- HfVO4 (P-4m2): WC magnetization M 0.17 μB/atom
- Sr3ZrOsO7 (I4mm): GGA-PBEsol magnetization M 0.02 μB/atom
- BiNb₂SbS₄ (P-3m1), +0.5% (0001) biaxial strain: PET-OMat-S (machine-learned potential) total energy per atom referenced to zero strain 0.694 meV atom⁻¹, average in-plane stress (σxx + σyy)/2 (tensile > 0) 1.019 GPa
- Zn₃SSe₂ (Imm2): GGA-PBEsol harmonic average of the effective mass of holes over crystal directions 0.259 m0
- Ga₂AlN₃ (C2/c), keeping the Sc₂AlN₃ lattice: GGA-PBEsol (remark: doubtful) harmonic average of the effective mass of holes over crystal directions 0.687 m0
- Hf₃TiO₈ (P-4m2), at a pressure of 12 GPa: PET-OMat-S (machine-learned potential) volume 10.3 Å³ per atom
- rock-salt lanthanum monoselenide (Fm-3m): GGA-PBE unit cell dimension a 6.104 Å, density 6.363 g/cm3, average distance from each atom to its closest neighbor 3.052 Å [experiment: a = 6.067 Å (fcc)]
- Ge (P43212): GFN1-xTB (tight binding) single-crystal elastic constant C33 77.99 GPa, single-crystal elastic constant C44 38.81 GPa, Poisson's ratio (Hill) 0.234, empirically estimated Vickers hardness 5.732 GPa, longitudinal wave velocity of the polycrystalline aggregate 4.502 km/s, polycrystalline transverse sound velocity 2.653 km/s [experiment: Ge (Fd-3m): Poisson's ratio = 0.28, Vickers hardness = 7.5 GPa (single crystal, 300 K), longitudinal speed of sound = 5400 m/s, or 5.4 km/s, transverse speed of sound = 3.1 km/s (293 K)]